DFT results

Compound; Symmetry; System; Method; Remark; Result; lab value
trigonal SiC; No. 156; -1% biaxial strain in the (11-20) plane; DFT-PBEsol; -; computed bandgap energy 1.52 eV; unstrained SiC (6H, P63mc): band gap 3.0 eV (indirect)
rhombohedral MgZn6Se5Te2; No. 160; +1.6% biaxial strain in the (0001) plane, other dimensions held; DFT-PBEsol; doubtful: the gap is so narrow that the bands may be inverted; conduction-band effective mass 0.08 mₑ; -
IrPt12Ga3; P4/mmm; -; DFT-PBEsol; -; E_f -0.30 eV/atom; -
tetragonal PbCoS2; No. 129; -; PET-OMat-S (machine-learned potential); -; "elastic modulus C44 4.85 GPa; polycrystalline Poisson's ratio ν (Hill average) 0.382"; -